Simulation summary

In₂Sb₂SeTe₅ in Cm, no. 8
functional: r2SCAN+rVV10
remark: doubtful: it includes the strain energy of another functional's geometry
E_f: -0.3 eV atom⁻¹

CuBi₂ScSe₅ in P3m1, no. 156
functional: rVV10
remark: doubtful: it includes the strain energy of another functional's geometry
E_f: -0.6 eV atom⁻¹

SrSc₂ZrO₆ in R32, no. 155
functional: r2SCAN meta-GGA
remark: doubtful: it includes the strain energy of another functional's geometry
E_f: -3.5 eV atom⁻¹

CoAuNi₂Si₄ in Pm, no. 6
functional: DFT (PBEsol)
E_f: -0.4 eV atom⁻¹

A15 V3Pd in Pm-3n
functional: PET-MAD-S 1.6 (machine-learned potential)
E_f: -0.1 eV atom⁻¹

coesite (SiO₂)
functional: r2SCAN meta-GGA
remark: doubtful: it includes the strain energy of another functional's geometry
E_f: -3.0 eV atom⁻¹
experiment: formation enthalpy = -907.6 kJ/mol (coesite, 298 K)

CuHfTiP3 in Pmm2
functional: PET-OMat-S (machine-learned potential)
E_f: -0.7 eV atom⁻¹

Al₄Te₂SeS in P3m1, no. 156
functional: MACE-MPA-0+D3(BJ) (machine-learned potential)
E_f: -0.5 eV atom⁻¹

NbW₂MoSe₈ in P3m1, no. 156
functional: r2SCAN+rVV10
remark: doubtful: it includes the strain energy of another functional's geometry
E_f: -0.7 eV atom⁻¹

Si₂CGe in R3m, no. 160
functional: PET-MAD-S 1.6 (machine-learned potential)
E_f: 0.3 eV atom⁻¹

HfGeSi₂O₈ in C2, no. 5
functional: MACE-MPA-0+D3(BJ) (machine-learned potential)
E_f: -2.8 eV atom⁻¹

Mg₁₆GdAl₁₂ in R3m, no. 160
functional: PBE+U
E_f: -0.1 eV atom⁻¹

MoSSe in P-6m2, no. 187
functional: DFT-LDA
E_f: -0.9 eV atom⁻¹

VMoSe₄ in P-6m2, no. 187
functional: DFT-LDA
remark: doubtful: it includes the strain energy of another functional's geometry
E_f: -0.7 eV atom⁻¹

Rb₂CdSnBr₆ in P4/mmm, no. 123
functional: PET-OMat-S (machine-learned potential)
E_f: -1.3 eV atom⁻¹

Ge₄SSe₂Te in Pm, no. 6
functional: PET-OMAD-S (machine-learned potential)
remark: doubtful: it includes the strain energy of another functional's geometry
E_f: -0.2 eV atom⁻¹

Hf₂ZrNbN₄ in Pmm2, no. 25
functional: DFT (PBE)
E_f: -1.6 eV atom⁻¹

cubic perovskite PbTiO₃
functional: DFT (PBEsol)
E_f: -2.4 eV atom⁻¹
experiment: PbTiO3 (macedonite, P4mm): formation enthalpy = -1198.7 kJ/mol (298.15 K)

Cs₂ZrF₄Cl₂ in P4/mmm, no. 123
functional: PET-MAD-S 1.6 (machine-learned potential)
remark: doubtful: it relaxed to a cell whose proportions differ from the given one's by over 8%
E_f: -2.8 eV atom⁻¹

RbSe4I in F-43m
functional: DFT (PBEsol)
remark: doubtful: it includes the strain energy of another functional's geometry
E_f: 0.1 eV atom⁻¹

CsRe₂O₆ in Fd-3m, no. 227
functional: WC
remark: doubtful: it includes the strain energy of another functional's geometry
E_f: -1.7 eV atom⁻¹

PdPtSeTe in Pmm2, no. 25
functional: DFT (PBEsol)
E_f: -0.2 eV atom⁻¹

TiTaO₄ in Cmmm, no. 65
functional: DFT (PBEsol)
remark: doubtful: it includes the strain energy of another functional's geometry
E_f: -3.0 eV atom⁻¹

Na₂ZnHfO₄ in C2/m, no. 12
functional: SevenNet-l3i5+D3(BJ) (machine-learned potential)
E_f: -2.4 eV atom⁻¹

Pb₂FeNbO₆ in P4/mmm, no. 123
functional: r2SCAN meta-GGA
remark: doubtful: it includes the strain energy of another functional's geometry
E_f: -1.9 eV atom⁻¹

Ca₂PbSnO₆ in Pmm2, no. 25
functional: MACE-MPA-0 (machine-learned potential)
E_f: -2.0 eV atom⁻¹

ZnPbCl₆ in R-3, no. 148
functional: MACE-MPA-0 (machine-learned potential)
E_f: -0.9 eV atom⁻¹

InAl₃N₃As in P3m1, no. 156
functional: PBE+D3(BJ)
remark: doubtful: it includes the strain energy of another functional's geometry
E_f: -0.6 eV atom⁻¹

ScInGeSiO₇ in P1, no. 1
functional: DFT (PBEsol)
E_f: -2.5 eV atom⁻¹

TaMo₄ in R-3m, no. 166
functional: PET-OMAD-S (machine-learned potential)
E_f: 0.3 eV atom⁻¹

Zr₄TaC₅ in I4/mmm, no. 139
functional: DFT (PBE)
remark: doubtful: it includes the strain energy of another functional's geometry
E_f: -0.9 eV atom⁻¹

NaLiAl₂Se₄ in P4/mmm, no. 123
functional: PET-OMAD-S (machine-learned potential)
E_f: -0.7 eV atom⁻¹